Calculated properties

Task: estimate the HSEsol result for a neutral Ge vacancy (site 4 of 4) in Ge3C2 in I-4m2 (50-atom cell).
Answer: density of states within about 0.4 eV of the Fermi energy 0.000 states/eV per atom

Task: estimate the r²SCAN result for a 2D slab of In$_2$S$_2$Se.
Answer: electron affinity 5.82 eV

Task: estimate the r2SCAN+SOC result for the (100) surface of Sc3Ir2Cu in Cmmm (9.1 Å film).
Answer: density of states within about 0.2 eV of the Fermi energy 0.544 states/eV per atom

Q: What does HSE06 give for neutral $\mathrm{V_{Ir}}$ (site 3 of 3) in La$_2$Ir$_4$AsP$_3$ in P-4m2 (pure-element reservoirs, 30-atom supercell) (remark: doubtful: it includes the strain energy of another functional's geometry)?
A: The energy of formation is 1.74 eV.

Task: estimate the HSE06 result for the (11-20) facet of Sc4PdZnGa2 in R-3m (11.7 Å slab).
Answer: work function Φ 3.83 eV

Task: estimate the r2SCAN+rVV10 result for Y2Ni4SnGe3 in P-4m2.
Answer: density of states within about 0.4 eV of the Fermi energy 0.531 states/eV per atom

Q: What does GGA-PBEsol give for Zn$_3$SnSi$_2$O$_9$ in C2?
A: The enthalpy of formation is -1.96 eV/atom.

Task: estimate the SevenNet-0 (machine-learned potential) result for Ti2Nb2NiCu3 in Pmm2.
Answer: enthalpy of formation -0.12 eV/atom

Task: estimate the LDA result for Sn$_4$Ge$_2$PbSi in Cm.
Answer: density of states within about 0.4 eV of the Fermi energy 0.108 states/eV per atom

Task: estimate the r²SCAN result for a (11-20)-oriented surface of Sc$_4$IrCu$_2$In in R-3m (t$_{film}$ = 11.6 Å).
Answer: density of states within about 0.2 eV of the Fermi energy 0.674 states/eV per atom

Q: What does GGA-PBEsol give for $\mathrm{Zn_{Ni}}$ in Ni$_3$N in P6$_3$22 (sublattice concentration 1/18)?
A: The ΔE$_{sub}$ is 0.33 eV.

Q: What does r²SCAN give for $\mathrm{Sn_{Ge}}$ (site 2 of 3) in Ca$_5$Ge$_3$O$_{11}$ in P-1 (sublattice concentration 1/6)?
A: The ΔE$_{sub}$ is 1.48 eV.